First-principles data

Formula & Space group & Case & Functional & Specific surface energy [J/m2] \\
\hline
ordered Mg0.5Cd0.5Se & Pna2_1 & (210) surface & DFT-r2SCAN & 0.41 \\
ε-In2S3 & - & (0001) surface & DFT-r2SCAN & 0.24 \\